Calculated properties

* tetragonal CoTa$_{3}$W$_{2}$ (P4/mmm): r²SCAN wavenumber of the lowest-lying optical phonon at the Brillouin zone centre (negative if imaginary) 68.12 cm⁻¹